Cu on B's site in BN (space group F-43m) was studied in r²SCAN (remark: the spin is unsure), where its local magnetic moment on the Cu atom in charge state -1, within its PAW sphere equals 0.49 Bohr magnetons.